Calculated properties

## wurtz-stannite CZSiS, tantalum on the zinc site (Ta_Zn), substituted fraction x = 1/4
CAM-B3LYP results
theoretical energy separation between the highest filled and lowest empty states: 3.552 eV
total spin moment per cell: 1 μB
maximum site-projected spin moment: 0.568 μB

## Ti₅Mn₃In [Imm2]
vdW-DF-cx results
remark: doubtful: it includes the strain energy of another functional's geometry
mixing enthalpy with respect to I4/mmm Ti₈In and I4/mmm Mn₈In: -182.5 meV/atom

## Sr2Pd3ZnSi4 [C222], Cu substituting for Pd (4-fold site), 1 in 9
DFT (r2SCAN) results
substitution energy E_sub: 1.02 eV

## Sr₃Rh₂Zn [R3̄c], neutral strontium self-interstitial (Srᵢ), 24-atom supercell, referenced to the pure elements
DFT-PBEsol results
formation energy E_f: 1.32 eV

## Mg₂CuAl(110) surface [P4mm], 4.2 Å slab
DFT (r2SCAN) results
average distance from each atom to its closest neighbor: 2.609 Å
slab thickness between the outermost nuclei: 2.677 Å
shortest interatomic distance d_min: 2.434 Å

## platinum digermanide (PtGe₂) [Pnnm]
hybrid DFT (HSE06) results
electronic density of states near the Fermi level (within about 0.4 eV): 0.297 states/eV per atom

## Ag₂HgSnS₃Te [Cm], neutral vacant tellurium site (Vac_Te), supercell size: 32 atoms
hybrid DFT (HSE06) results
theoretical largest E_g near the Fermi energy: 0.810 eV
theoretical energy separation between the highest filled and lowest empty states: 0.810 eV

## Sc4CNO2 [I4/mmm], neutral C vacancy, 40-atom cell, from the pure elements
DFT (LDA) results
remark: doubtful: it includes the strain energy of another functional's geometry
formation energy E_f: 1.33 eV

## Co₃AuSn₂(101̄0) surface [P3̄m1], 3.7 Å slab
r2SCAN+rVV10 results
near-E_F spin polarization: -9.94 %
maximum site-projected spin moment: 2.140 μB

## InGaSe2 [Pmm2], sheet, 2 layers
r2SCAN+D3(BJ) results
theoretical band-gap energy: 1.67 eV

## In4GaAs4Sb [Cm], (010) surface, 6.5 Å film
DFT-PBEsol results
ionization potential (IP): 4.87 eV

## CsKZnSn [P21/m], Ba substituting for Cs, 1 in 8
hybrid DFT (HSE06) results
theoretical largest E_g near the Fermi energy: 0.593 eV
theoretical energy separation between the highest filled and lowest empty states: 0.000 eV

## La₂Co₃CuAs₄ [P4̄m2]
DFT-PBEsol results
elastic stiffness coefficient c13: 95.92 GPa
elastic stiffness coefficient c33: 209.1 GPa
elastic stiffness coefficient c44: 80.66 GPa
maximum site-projected spin moment: 0.645 μB
VRH Poisson's ratio: 0.285

## D022 WNi₃(100) surface, 3.5 Å slab
DFT-PBEsol results
surface energy per unit area: 3.03 J m⁻²

## SrLaCu₂Sb₂ [P3̄m1], potassium on the lanthanum site (K_La), substituted fraction x = 1/4
DFT (r2SCAN) results
substitution energy E_sub: 1.91 eV

## Co2NiAg [P4mm]
EAM (force field) results
elastic stiffness coefficient c44: 71.42 GPa
VRH Poisson's ratio: 0.349
v_L (polycrystal): 4.659 km s⁻¹
transverse sound velocity v_t of the polycrystalline aggregate: 2.245 km s⁻¹
elastic-constant Debye temperature T_D: 320.8 K

## lithium azide (LiN₃) [C2/m], (010)-oriented surface, 6.6 Å slab
optB86b-vdW results
ionization potential (IP): 6.16 eV

## Co₃CuAl₄ [P4/mmm], germanium on the aluminum site (Ge_Al) (13-fold site), substituted fraction x = 1/16
DFT (r2SCAN) results
near-E_F spin polarization: 2.51 %
maximum site-projected spin moment: 0.711 μB

## Ti3FeRh2 [P4/mmm], (110) surface, 8.2 Å film
r2SCAN+rVV10 results
surface energy per unit area: 2.52 J m⁻²

## Sr₂Ag₄TeS₃ [Amm2]
RPA@r2SCAN results
formation enthalpy: -0.92 eV per atom

## 1T-HfS2 [P-3m1], Er substituting for Hf, 1 in 9
MGGAC results
theoretical energy separation between the highest filled and lowest empty states: 0.000 eV

## Ag₂BrCl₃ [Pm], freestanding sheet, 2-layer stack
r2SCAN+D3(BJ) results
cleavage energy: 0.26 J m⁻²

## Al₈Si [I4/mmm]
DFT-PBEsol results
electronic density of states near the Fermi level (within about 0.4 eV): 0.411 states/eV per atom

## RhTeBr [P3m1], freestanding sheet, 3-layer stack
MGGAC results
theoretical band-gap energy: 0.58 eV